Calculated properties

| Formula | Symmetry | System | Method | Remark | Result |
|---|---|---|---|---|---|
| amorphous InGaZnO4 (a-InGaZnO4) | - | Zn atom (bonded to 4 O; 3.33 Å from the defect) at interstitial H (charge -1; as a hydroxyl; nearest metals Ga at 2.4 Å, Zn at 2.6 Å, In at 2.8 Å, Ga at 3.1 Å and Zn at 3.3 Å) | DFT (r2SCAN) | such values missed their lab check; a learned potential made the glass; metals trap two of the electrons, and in HSE06 such forms are almost never as stable as charge +1; includes a lasting rearrangement of the glass | C_Q(⁶⁷Zn) 27.6 MHz; η_Q 0.13 |
| amorphous Ga-Zn oxide (Ga:Zn = 1:5) | - | Zn atom (neighbours O at 1.89, 1.95 and 2.01 Å; H at 1.64 Å; nearest metal Zn at 3.06 Å; 1.64 Å from the defect) at interstitial H (charge -1; as H on metal; nearest metals Zn at 1.6 Å, Zn at 1.8 Å, Zn at 1.9 Å, Zn at 3.3 Å and Zn at 3.4 Å) | LAK ΔSCF on r²SCAN geometries | not checked against measurements; a learned potential made the glass; usually not the lowest form at this charge; without the cell's charged background, about 0.2 eV higher per unit of positive charge | ΔBE(Zn 2p) relative to the Zn mean in the defect-free film -0.12 eV |
| adsorbate-free Ru(0001) | - | band of the antisymmetric C-H stretch of CH3 bonded to C (2 modes per cell) at the reacting site before the step Et* + H* → C2H6 (earlier: C2H6 dissociates at a bond to H), cell area 1.0 nm² | DFT-PBEsol | not checked against measurements | infrared intensity per cell for polarization perpendicular to the surface 2.3 km/mol |
| the gas-phase dissociation ZnH(NEtMe)⁺ → Zn(NEtMe) + H⁺ | - | - | ωB97M-V//ωB97X-D3(BJ) | not checked against measurements | energy change on dissociation at 0 K 9.55 eV |
| clean α-Al2O3(0001) surface | - | surface O atom (bonded to 2 Al, and to Si of the adsorbate; 0.2 Å above the adsorbate-free surface's top heavy atom) beside intact adsorbed SiH2(NEt2)2, coverage = 0.73/nm2 | r²SCAN on r²SCAN+rVV10 geometries | partly dissociated, with a bond stretched by over 18% | ground-state Bader charge of O -1.67 e; Bader charge on O in the core-hole state, including the charge of the hole -0.97 e |
| amorphous SiO2 with 4.1 Si-CH3 per nm² | - | etch step (*O)3Si(CH3) + HCl(g) → (*O)2SiCl(CH3) + *OH (HCl breaking the Si-O back bond), at the Si that starts bonded to O at 1.61, O at 1.64, O at 1.66 and C at 1.84 Å, whose 1.66 Å bond breaks, 1.45 nm² cell | rev-vdW-DF2//r²SCAN+rVV10 | not checked against measurements; one patch of a glass that a learned potential made; one site of one small amorphous model | ΔE_ads prior to reaction (< 0 when bound) -0.37 eV; relative energy of the product at the best site found (separated reactants as zero) -1.18 eV |
| H-terminated Si(111) with one H per top-layer Si atom | - | etch step (*Si)3SiH + H2O(g) + H2O(g) → (*Si)3Si(OH) + H2(g) + H2O(g) (H2O replacing H, with a second H2O as the proton's relay), 1.15 nm² surface cell | r²SCAN+rVV10 | not checked against measurements | initial-state coadsorption energy E_coads for both molecules (negative values indicate binding) -0.49 eV; net reaction energy including product desorption, relative to the separated reactants -0.61 eV; energy change from the separated reactants to the products as adsorbed, desorption not included -0.91 eV; total desorption energy of both gaseous products 0.31 eV |
| a-Ta2O5 slab with 4.7 surface OH per nm² | - | reaction O-H* + Mo(NMe2)4 → O-Mo(NMe2)3* + HNMe2 (with further changes of bonds; Mo(NMe2)4 = tetrakis(dimethylamido)molybdenum), 1.27 nm² supercell | r²SCAN+rVV10 | not checked against measurements; one patch of a glass that a learned potential made; other bonds change too; the path was followed in a higher electronic state; the slab has a lower form | reaction energy from the separated reactants to the adsorbed products -3.54 eV; energy cost of desorbing the volatile by-product 0.93 eV |
| loss of one O atom from adsorbed MoO2F2 to the Mo(110) surface, leaving MoOF2* and O*, at a hydrogen precoverage of 10.7 atoms per nm² | - | surface cell area 1.12 nm² | harmonic transition-state theory on r²SCAN+rVV10//rev-vdW-DF2 | the same calculation in rev-vdW-DF2 missed its lab check on clean surfaces' barriers; only an estimate, as no saddle converged; may be too fast, as any rise to the separated fragments isn't counted | log₁₀ of the forward rate constant k_f (s⁻¹) at 200 °C 8.7; log₁₀ of the forward rate constant k_f (s⁻¹) at 300 °C 9.5; log₁₀ of the forward rate constant k_f (s⁻¹) at 400 °C 10.0; log10 of the reactive sticking probability at 300 °C, assuming no blocking by the layer 0.0 |
| sulfur-decorated oxygen vacancy close to the a-Al2O3/bixbyite-In2O3(001) interface | - | at a depth of 0.1 Å in amorphous Al2O3 from interface 1 | HISS | one site in one model; the same calculation in HSE06 missed its lab check | +2/0 ionization level above the VBM of bixbyite In2O3 2.44 eV |
| gallium arsenide | #216 | Ca substituting for Ga at an extrinsic stacking fault (ESF) on (111), charge state -1 | r²SCAN (VASP) | not checked against measurements; uncertain by about 0.005 eV from the potential step across the fault | dopant segregation energy at the site closest to the fault plane, taken from the side of the polar fault with the lower dopant energy, negative values meaning segregation is favored -0.110 eV; dopant segregation energy at the most favorable site near the fault, taken from the side of the polar fault with the lower dopant energy, negative values meaning segregation is favored -0.114 eV |
| interstitial H in amorphous In-Zn-O with an In/Zn atomic ratio of 2/1 | - | model 3 (168 atoms/cell) | HSE06 + transition-state theory with r²SCAN prefactors | a learned potential made the glass; the activation energy is too high, to judge by measurements; the highest saddle's energy is only estimated | diffusion activation energy of the defect (charge state +1, 100–400 °C) 1.62 eV; common logarithm of the pre-exponential diffusion constant D₀ in cm² s⁻¹, charge state +1, 100 to 400 °C -2.0 |
| one excess Ru atom in hydrogenated a-SiN at 20 at.% H | - | charge state +1, E_F at midgap, averaged over the lowest-energy site of each cell | r²SCAN+rVV10 on r²SCAN geometries | not checked against measurements; the glass is a bond-switching model; the glass settled further in some cells | E_sol (ref. bulk Ru) 2.82 eV; solution energy relative to a free Ru atom -3.85 eV |
| bare W(110) | - | tetrakis(dimethylamido)hafnium adsorbed on a full inhibitor layer of pyridine (bound by pyridine → C5H4N* + ½ H2; 4.7 per nm²), less one molecule per cell,, 1.48 nm² cell | transition-state theory on r²SCAN+rVV10 | not checked against measurements; with estimated vibrations | activation energy for molecular desorption from the Arrhenius equation at 250 °C 1.04 eV; base-10 logarithm of the Arrhenius A factor for non-dissociative desorption in s⁻¹ at 250 °C 19.1; log10 of the rate coefficient for molecular desorption in s⁻¹ at 150 °C 6.7; log10 of the rate coefficient for molecular desorption in s⁻¹ at 250 °C 9.1; log10 of the rate coefficient for molecular desorption in s⁻¹ at 350 °C 10.7 |
| shorted metal-ferroelectric-metal structure of Pca2_1 Hf0.5Zr0.5O2(001) with Pt(110) as top and bottom electrodes | - | 8 cation layers, ordered cation arrangement, fcc platinum pseudomorphic to the film, single ferroelectric domain, abrupt junctions, P relative to centrosymmetric cubic fluorite | r²SCAN+rVV10 | not checked against measurements; the electrode is strained by up to 5.7%; an electrode reconstructed | electric field across the film thickness (negative when opposing the polarisation) 2.7 MV/cm |
| c-CCHCHCHCHCH/Co(0001) | - | - | rev-vdW-DF2 | - | shortest C–Co bond length between adsorbate and surface 1.91 angstrom; longest intra-adsorbate C-C bond length 1.46 angstrom |
| vapor-phase conversion of SiF4 and CH3 into SiF3 and CH3F by an abstraction mechanism | - | - | transition-state theory with Eckart tunneling on CCSD(T)//ωB97X-D3(BJ) | this method's rates of abstraction were about tenfold off measurements | log₁₀ of the second-order rate constant (cm³ molecule⁻¹ s⁻¹) in the infinite-pressure limit at 100 °C -54.3; log₁₀ of the second-order rate constant (cm³ molecule⁻¹ s⁻¹) in the infinite-pressure limit at 200 °C -45.4; log₁₀ of the second-order rate constant (cm³ molecule⁻¹ s⁻¹) in the infinite-pressure limit at 300 °C -39.5; log₁₀ of the second-order rate constant (cm³ molecule⁻¹ s⁻¹) in the infinite-pressure limit at 400 °C -35.4 |
| hydroxylated monoclinic HfO2(-111), with 2.3 terminal OH and 2.3 bridging OH per nm² | - | reaction O-Hf(NMe2)3* → O-Hf(NMe2)(NMeCH2)* + HNMe2 (hydrogen transfer between ligands; following O-H* + Hf(NMe2)4 → O-Hf(NMe2)3* + HNMe2; the grafted Hf is bonded to two O of the surface), 1.31 nm² cell | transition-state theory on rev-vdW-DF2//r²SCAN+rVV10 | not checked against measurements; the products lie above the transition state | lg(k/s⁻¹) at 100 °C -6.7; lg(k/s⁻¹) at 200 °C -2.6; lg(k/s⁻¹) at 300 °C 0.0; lg(k/s⁻¹) at 400 °C 1.9 |
| single Ga adatom on suspended graphene containing a H-passivated divacancy, one H on each of its 4 edge atoms | - | - | r²SCAN+rVV10 | not checked against measurements | cross-layer diffusion barrier starting at the landing site 1.97 eV |
| wurtzite Al0.75Sc0.25N with Y on 8.33% of the cation sites | - | (0001) film at -1% biaxial strain, one quasi-random Al32Sc12Y4N48 cell | r²SCAN+rVV10 | - | ECN(N) 3.7; d_mean(N), bond length 1.943 angstrom |
| clean CoSi2(111) with the surface stacking sequence Si/Co/Si | - | surface Si atom (bonded to 3 Co and 2 Si, and to C of the adsorbate; level with the adsorbate-free surface's top heavy atom) beside intact adsorbed W(CO)6, coverage = 0.91/nm2 | r²SCAN ΔSCF on r²SCAN+rVV10 geometries | its lab check passed, but had no case like this; partly dissociated, with a bond stretched by over 18%; at best metastable, as a reacted form is lower | Si 2p3/2 binding energy (referenced to the Fermi level, calibrated to one measured line) 99.08 eV; Si 2p3/2 binding energy shift relative to the substrate peak -0.31 eV; initial-state contribution to the Si 2p3/2 core-level shift relative to the substrate peak -0.23 eV; final-state contribution to the Si 2p3/2 core-level shift relative to the substrate peak -0.08 eV |
| Co adatom on porous free-standing graphene lacking one six-atom ring, with 6 in-plane O atoms taking the place of the rim atoms | - | transition-state structure for through-plane migration across the sheet | r²SCAN+rVV10 | - | distortion energy of the sheet 4.72 eV |
| the gas-phase reaction Mo(NEtMe)6 → Mo(NEtMe)5 + NEtMe | - | - | a collision-limit estimate on ωB97M-V//PBE0-D3(BJ) | not checked against measurements; the functionals disagree widely; at the collision or kT/h limit | upper bound on log10(k∞/s⁻¹) at 400 °C 13.1 |
| capacitor stack at 0 V (film: wurtzite Ga0.67Sc0.33N (0001), both electrodes: N-terminated WN (0001)) | - | WN of NiAs structure type constrained to the film's in-plane cell, ordered alloy 8 cationic layers thick with minority cations along zigzag chains, one domain, sharp interfaces | r²SCAN+rVV10 | the same calculation in HSE06 missed its lab check; an electrode reconstructed | φ_Bn at the interface where P points from the electrode into the film 2.97 eV; electron barrier height for polarization directed toward the interface 2.50 eV; hole Schottky barrier height with polarization pointing away from the interface 0.47 eV; φ_Bp at the interface where P points from the film into the electrode 0.95 eV |
| cleavage of Pt(CH3)2* into Pt(CH3)* and CH3* on PtSi(011) terminated by Si (axis convention b < a < c) | - | - | optB88-vdW//rev-vdW-DF2 | this method puts whole depositions too far uphill; a pose with a barely broken bond is lower | energy change of the surface reaction, each species adsorbed on its own -0.86 eV |
| monoclinic zirconia | - | Cu substituting for Zr (Cu_Zr), charge +1, spin 1, about C1 symmetry, nucleus: O with 3 Zr at 2.04 to 2.19 Å, 2.85 Å from the atom with the most spin | hybrid DFT (HSE06) | a lower, rearranged state exists | smallest-magnitude principal value of the ¹⁷O hyperfine tensor 0.32 MHz; ¹⁷O A-tensor eigenvalue of intermediate magnitude -0.38 MHz; ¹⁷O principal hyperfine coupling constant (largest in magnitude) -6.82 MHz; core contribution to the ¹⁷O Fermi contact term 1.83 MHz |
| an adlayer of NH2 on Si-terminated tetragonal WSi2(112) | - | 1.24 nm² cell | r²SCAN+rVV10//rev-vdW-DF2 | not checked against measurements; the surface itself rearranges | mean formation energy per adsorbate at 13.7 per nm², against NH3(g) and H2(g) -0.57 eV; mean formation energy per adsorbate at 16.1 per nm², against NH3(g) and H2(g) -0.32 eV |
| β-Si3N4(0001) with 6.0 NH2 and 6.0 NH per nm² | - | reaction N-H* + SiMe3(NHSiMe3) → N-SiMe3* + SiMe3(NH2) (first ligand exchange), 1.50 nm² cell | rev-vdW-DF2//r²SCAN+rVV10 | not checked against measurements | adsorption energy of the reactant before it reacts (negative values mean binding) -0.55 eV; overall reaction energy, from separated reactants to separated products -0.16 eV; E_rxn with the gaseous product still adsorbed, relative to the separated reactants -0.59 eV; energy needed to release the adsorbed product into the gas phase 0.44 eV |
| vapor-phase MgCl(NCO) splitting into neutral MgCl and NCO fragments | - | - | B2GP-PLYP-D3(BJ)//ωB97X-D3(BJ) | not checked against measurements | bond dissociation energy (BDE) at 0 K 4.80 eV |
| amorphous MoO3 with an OH density of 4.1 nm⁻², as a model of native Mo oxide | - | inhibitor layer of butanethiol (bound by BuSH + OH* → C4H9S* + H2O), 1.46 nm² supercell | HSE06-D3(BJ)//r²SCAN+rVV10 | r2SCAN+rVV10 missed its lab check on layers' densities and losses; one patch of a glass that a learned potential made; the full layer is unfavourable at 200 °C and 100 Pa; this layer may not form | reaction energy per additional molecule on increasing the coverage from 3.4 to 4.1 nm⁻² 0.03 eV |
| bare Pt(111) | - | reaction [C2H3O2]* + MoCl5 → Cl* + [C2H3O2]MoCl4* at a full inhibitor layer of acetic acid (bound by AcOH → C2H3O2* + ½ H2; 7.2 per nm²), less one molecule per cell,, 1.67 nm² cell, gas at 10 Pa | transition-state theory on rev-vdW-DF2//r²SCAN+rVV10 | not checked against measurements; a product has no bond to the surface, and might desorb; each molecule is taken to wait as the bound ion; the adsorbed precursor is ionized, so this holds only at about one per cell; the product can fall back, so it assumes a further step that takes 1 s; with estimated vibrations | log10(r_net / s⁻¹) per site at 250 °C, competing reactions neglected -0.5; log10(r_net / s⁻¹) per site at 400 °C, competing reactions neglected -3.5; log10(r_net / s⁻¹) per site at 550 °C, competing reactions neglected -5.3 |
| Ta substitution for Cu at the (101)[010] symmetric tilt GB in CuAl2 (θ phase) | - | solute coverage of one atom per 0.92 nm² | DFT (r2SCAN) | not checked against measurements; a lower structure of the clean boundary exists | Rice-Wang embrittlement energy per solute atom, signed negative for embrittlers and positive for cohesion enhancers, solute at its lowest-energy site on either fracture surface -0.01 eV; areal change in separation energy caused by the solute, for the most favorable site on either fracture surface 0.00 J m-2; solute segregation energy to the free surface of CuAl2, substitutional bulk reference, most favourable site on either fracture surface (negative favours segregation) -0.73 eV |